Task: estimate the TASK result for interstitial O near the amorphous Al₂O₃/β-Ga₂O₃(2̄01) interface (4.2 Å into the β-Ga2O3 from interface 1, bonded to 2 O at charge +2, bonded to 3 Ga at charge -2) (remark: one site in one model; a metastable level in HSE06; the same calculation in HSE06 missed its lab check).
Answer: (0/-1) defect level above E_V of β-Ga₂O₃ 2.46 eV